Within HSE06 + spin-orbit coupling, BaSrMgAsP (Cmc21) is found to have an intrinsic carrier density at 900 K of 3.9e+15 cm⁻³. HoNiBi (F-43m) was studied in HSE06 hybrid DFT, where its intrinsic carrier density at 300 K equals 9.8e+16 cm⁻³, its intrinsic carrier density at 600 K equals 4.5e+18 cm⁻³ and its intrinsic carrier density at 900 K equals 2e+19 cm⁻³. Within HSE06 + spin-orbit coupling, ordered CdSnSb0.5P1.5 (C2) is found to have an intrinsic carrier density at 600 K of 3.6e+15 cm⁻³ and an intrinsic carrier density at 900 K of 1.1e+17 cm⁻³. Ca5Mo2N7 (P-1) was studied in r2SCAN + spin-orbit coupling (remark: The undoped crystal's own electrons and holes change the coefficient by 10 μV/K or more up to 10¹⁸ per cm³ at 900 K, and the second set's often at heavier doping and lower temperature too. Those values hang on the gap, and on giving electrons and holes the same relaxation time. r2SCAN usually makes a gap too narrow. HSE06 gives these bands a gap of 2.20 eV; The holes are so heavy that they may hop rather than move in bands, which the calculation assumes), where its intrinsic carrier density at 900 K equals 7.5e+16 cm⁻³. Au3P11 (Cm) was studied in HSE06 + spin-orbit coupling, where its intrinsic carrier density at 600 K equals 1.4e+15 cm⁻³ and its intrinsic carrier density at 900 K equals 9.3e+16 cm⁻³. Within HSE06 + spin-orbit coupling, Bi2TeS5 (Cmcm) is found to have an intrinsic carrier density at 300 K of 3.3e+14 cm⁻³, an intrinsic carrier density at 600 K of 3.1e+17 cm⁻³ and an intrinsic carrier density at 900 K of 4e+18 cm⁻³. Within r2SCAN + spin-orbit coupling, CdAlSbS (R3m) (remark: The undoped crystal's own electrons and holes change the coefficient by 10 μV/K or more up to 10¹⁸ per cm³ at 600 K and up to 10¹⁹ at 900 K, and the second set's often at heavier doping and lower temperature too. Those values hang on the gap, and on giving electrons and holes the same relaxation time. r2SCAN usually makes a gap too narrow. HSE06 gives these bands a gap of 0.83 eV) is found to have an intrinsic carrier density at 300 K of 2.6e+14 cm⁻³, an intrinsic carrier density at 600 K of 1e+17 cm⁻³ and an intrinsic carrier density at 900 K of 1e+18 cm⁻³. SrBiGaO5 (C2/c) was studied in r2SCAN + spin-orbit coupling, where its intrinsic carrier density at 900 K equals 7.3e+15 cm⁻³.